B2Al4As5P in No. 156
functional: TASK
me*: 0.14 mₑ

Sc2S2Se in Immm, +1.5% shear strain between [001] and [100]
functional: DFT-PBEsol
me*: 0.42 mₑ

Be5Cd3S4Se4 in No. 156, at 16 GPa
functional: rVV10
me*: 0.18 mₑ

VSc2PO8 in No. 119, at 1.5 GPa
functional: PBEsol+U
me*: 1.56 mₑ

LiBSe2 in No. 122, uniaxially strained by -1.5% along [001], zero transverse strain
functional: DFT (LDA)
me*: 0.38 mₑ

Pb2ZnS2Se in Cmc21
functional: DFT-r2SCAN
me*: 0.39 mₑ

thortveitite-type zinc pyrovanadate, sheared by +3.6% between the [010] and [100] axes
functional: optB88-vdW
remark: doubtful: the cells may differ in a second way, such as a distortion that only some of them made, so their differences needn't come from the stated change
me*: 1.50 mₑ

GaAl4NP4 in No. 44, uniaxial strain ε = -1% along [001]
functional: PBEsol+D3(BJ)
me*: 0.20 mₑ